First-principles data

1. the gas-phase dissociative electron attachment e⁻ + Ta(SiH3)F4 → Ta(SiH3)F3⁻ + F: CCSD(T)//ωB97X-D3(BJ) (remark: not checked against measurements) thermodynamic threshold (T = 0 K) 4.42 eV
2. interstitial Pt in amorphous Ta75Si25, largest interstitial voids as initial sites, relaxed, arithmetic mean over sites: PBEsol on r2SCAN geometries (remark: not checked against measurements; a learned potential made the glass) E_sol vs. bulk Pt -0.11 eV
3. the gas-phase dissociative ionization e⁻ + BCl(NMe2)2 → BCl(NMe2) + NMe2⁺ (rearranged) + 2 e⁻: ωB97M-V//ωB97X-D3(BJ) (remark: not checked against measurements) thermodynamic threshold (T = 0 K) 10.59 eV
4. gaseous BiPh3, name: triphenylbismuth: binary-encounter-Bethe (BEB) theory on G0W0 levels//ωB97X-D3(BJ) (remark: this method missed its lab check) maximum total electron-impact ionization cross section 48.3 Å²